Calculated properties

Q: What does PBEsol give for GeZr3C3Sn (Amm2) (lattice fixed to that of GeTa3C3Sn)?
A: The mean nearest-neighbour (NN) spacing is 2.170 Å and the mean distance between the Zr site and its first-shell neighbors is 2.132 Å.

Q: What does HSE06 give for NbMo (C2/m) (remark: doubtful: it includes the strain energy of another functional's geometry)?
A: The ΔH_f is -0.12 eV per atom.

Task: estimate the r2SCAN result for In3GaN2As2 (Cm).
Answer: lattice parameter a 12.38 Å, lattice parameter b 3.848 Å, lattice parameter c 6.746 Å, ρ_calc 6.194 g/cm³, mean nearest-neighbour (NN) spacing 2.200 Å and lattice angle β of the conventional cell 99.10 deg

Q: What does r2SCAN give for Mg2InN (R-3m)?
A: The intrinsic resistivity at 300 K is 30.5 μΩ cm.

Task: estimate the r2SCAN result for Ge6STe5 (P-3m1).
Answer: mean atomic volume 25.4 Å3/atom

Task: estimate the HSE06 result for LaLuY2O6 (Pm) (uniaxial [100] strain of -1%).
Answer: calculated E_g 5.43 eV

Q: What does r2SCAN give for EuPd2Pt2Ag (Imm2)?
A: The mean atomic volume is 18.1 Å3/atom.

Q: What does r2SCAN give for VW (R-3m) ((4,4) superlattice)?
A: The ρ_calc is 13.34 g/cm³, the mean nearest-neighbour (NN) spacing is 2.558 Å, the lattice parameter a is 4.388 Å, the lattice parameter c is 21.03 Å, the mean bond length at the W site for 8-fold coordination is 2.683 Å and the mean bond length at the V site for 8-fold coordination is 2.653 Å.